First-principles data

When the initial uptake of MoO2Cl2 after the inhibitor 3-hexyne (100 Pa; a full layer wherever it stays) on TiN(100) (bare) versus OH-terminated a-HfO2 at 6.7 per nm² (gas-phase precursor at a pressure of 10 Pa) is calculated with transition-state theory on rev-vdW-DF2//r2SCAN+rVV10 (no better than guessing on published processes) (remark: this method missed its lab check on sticking probabilities; first steps on ideal surfaces, not a film's selectivity; one patch of a glass that a learned potential made; this approach missed its lab check on selectivity; uptake on TiN(100) is rough), the lg of the uptake rate on TiN(100) relative to that on HfO2, at 250 °C is 0.0, the lg of the uptake rate on TiN(100) relative to that on HfO2, at 400 °C is 0.1 and the lg of the uptake rate on TiN(100) relative to that on HfO2, at 550 °C is 0.4.